Calculated properties

Within RPBE on rescaled PBEsol geometries, a cubic Mo(311) slab (Im3̄m, no. 229) (unreconstructed (211) vicinal) (remark: not checked against measurements) is found to have a work function of 3.72 eV. As measured, Mo (Im-3m) has a work function of 4.53 eV.